{"compound": "one Au adatom on the W(110) surface biaxially compressed by 3%", "method": "PBEsol", "remark": "the same calculation in r2SCAN+rVV10 missed its lab check on metal adatoms", "adsorption energy from the free atom (negative if bound) [eV]": -4.036}